compound; space group; case; theory; remark; magnetic moment [μ_B/atom]; measured
monoclinic FeTaSe3; No. 11; -; r²SCAN+D3(BJ); not the ground state; 0.6; -
Ca2IrNi; R3m; -; r²SCAN+D3(BJ); -; 0.1; -
cubic MnCo2Al; No. 225; biaxially strained by +1.6% in the (001) plane, cell otherwise fixed; GGA-PBEsol; -; 1.0; unstrained MnCo2Al (Fm-3m): saturation moment per atom 1 μB
monoclinic ordered Fe2Pt2Al0.5Ga0.5; No. 10; -; GGA-PBEsol; -; 1.1; -
tetragonal BaVNiP2; No. 119; -; PBEsol+SOC; -; 0.2; -
Zr2Co2Ag; Immm; +1.5% biaxial strain in the (001) plane, other dimensions held; HSE; doubtful: it relaxed to a cell whose proportions differ from the given one's by over 8%; 0.3; -
orthorhombic CaZnVO4; No. 74; -; r²SCAN; -; 0.1; -
Sr3MgCo2O6; C2; -; HSE; not the ground state; 0.5; -
CsCl-type CoSi; Pm-3m; -2.25% biaxial strain in the (001) plane; HSE; -; 0.5; -
trigonal HfV2S4Se2; No. 164; -; LDA; -; 0.1; -
FeB; Cmcm; -; AM05; -; 0.6; FeB (FeB type, Pnma): saturation moment per atom 0.56 μB (bulk magnetic measurements)
tetragonal CoAg2SnSe4; No. 82; -; PBEsol+SOC; not the ground state; 0.3; -